Computed values

ZrPd₁₄Au in P4/mmm, tetragonal
functional: r²SCAN
lattice parameter along the a axis: 5.593 Å
length of lattice vector c: 7.855 Å

Se, slab model of the (001) surface, about 11 Å thick
functional: r²SCAN+D3(BJ)
work function Φ: 4.9 eV

Pb5STe4 in C2/m
functional: LDA
theoretical lowest direct bandgap: 0.585 eV

Ca₃MgO₄ in Pmmm, orthorhombic, neutral missing O atom (v_O) (site 3 of 3), 32-atom cell
functional: HSE06
theoretical widest band gap in the vicinity of the Fermi level: 2.935 eV
theoretical energy of the lowest unoccupied state relative to the highest occupied state: 2.341 eV

MnI₄ in P-1, triclinic, substitutional vanadium impurity at the Mn site, 1 in 6
functional: BEEF-vdW
total spin magnetic moment of the cell: 16 Bohr magnetons
largest local magnetic moment (spin contribution): 3.245 Bohr magnetons

HfZr2Ag in P4/mmm
functional: HSE06
remark: doubtful
average Fermi velocity: 3.001 10⁵ m/s

Li2SrSe2 in P-3m1
functional: LDA
hole conductivity effective mass (directional harmonic mean): 0.504 m_e

BaNb₅O₈ in P4/m, tetragonal, neutral native Nb interstitial (Nbᵢ), 28-atom cell
functional: PBEsol+DMFT
highest long-lived on-site d-electron moment in the paramagnetic (PM) phase: 0.080 Bohr magnetons
largest instantaneous d-shell moment m_inst: 1.537 Bohr magnetons

Al₂CS (110) surface in I-42d, tetragonal, 5.3 Å film
functional: HSE06
theoretical lowest direct bandgap: 1.743 eV

CaHfPd₆ in P4/mmm, tetragonal, substitutional Ba impurity at the Ca site (Ba_Ca), 1 in 4
functional: HSE06
substitutional energy: 0.7 eV

CsSrCl₃ in P4/mbm, tetragonal
functional: PET-OMat-S+D3(BJ) (machine-learned potential)
second-order elastic constant C44: 7.03 GPa
Hill-averaged Poisson ratio: 0.310
longitudinal sound velocity vl (polycrystalline): 3.323 km s⁻¹
transverse wave speed cT in a polycrystalline solid: 1.744 km s⁻¹
θD from the mean sound velocity: 177.2 K

La₃Rh₂In₃ (10-10) surface in P-62m, hexagonal, 19.8 Å film
functional: r²SCAN
theoretical bandgap: 0.0 eV